Computed values

Compound	Space group	Theory	Result
LaAgOSe	P4/nmm	r²SCAN	max. phonon frequency 524 cm⁻¹; zone-center wavenumber ν_LO of the highest longitudinal mode 524 cm⁻¹; mean vibrational frequency 173 cm⁻¹; first-moment Debye temperature 332 K; largest gap in the vibrational density of states (VDOS) 66 cm⁻¹; vibrational energy at 0 K 32.2 meV atom⁻¹
Cu2ScO4	I41/a	r²SCAN	average linear TEC at T = 1000 K 10.0 10⁻⁶/K; average linear TEC at T = 1300 K 10.1 10⁻⁶/K